Computed values

PBEsol + Kubo-Greenwood gives Ni3Al with an amorphous structure (quenched melt, moments initialised ferromagnetically, phonons neglected) (remark: this method missed its lab check on glasses; a learned potential made the glass) a residual resistivity for spin along the initial magnetization, that channel alone of 160 μΩ-cm and a residual resistivity of the antiparallel spin channel taken alone of 160 μΩ-cm.
PBEsol + Kubo-Greenwood predicts that randomly placed Mo atoms on Si sites in MoSi2 in I4/mmm (3.2 per 100 lattice sites, or 5% of the Si sites, begun with parallel moments, atoms at rest, averaged over directions) (remark: the true value may be far higher, owing to localization; the host has few or slow carriers, so it may be off severalfold; relaxed without spin) has a spin-resolved residual resistivity for spin aligned with the starting magnetization of 770 μΩ-cm and a ρ0↓ (↓ = spin antiparallel to the starting moments) of 770 μΩ-cm.
LDA + Kubo-Greenwood on PBEsol geometries gives site-exchange disorder in CoAl in Pm-3m, No. 221 (chemical long-range order 0.51 (1 ordered, 0 random), started with aligned moments, static atoms, averaged over all directions) (remark: not checked against measurements; functionals differ widely on it; a cell changed shape, which a film might not allow) a spin-resolved residual resistivity for spin aligned with the starting magnetization of 230 μΩ-cm and a ρ0↓ (↓ = spin antiparallel to the starting moments) of 450 μΩ-cm.
r2SCAN + Kubo-Greenwood on PBEsol geometries gives randomly located cobalt vacancy defects (V_Co) in Co2Si in Pnma, No. 62 (defect concentration 9% on the Co sublattice, 6.2 per 100 sites overall, FM starting configuration, frozen lattice, orientationally averaged) (remark: may be somewhat high, as the method gives the perfect crystal a resistivity too; unreliable and perhaps mostly an artifact, as the method gives even the perfect crystal a sizable resistivity; the host has few or slow carriers, so it may be off severalfold; any ferromagnetism of this host is weak, and may not be real; this functional tends to overestimate metals' moments) a spin-resolved residual resistivity for spin aligned with the starting magnetization of 160 μΩ-cm and a ρ0↓ (↓ = spin antiparallel to the starting moments) of 380 μΩ-cm.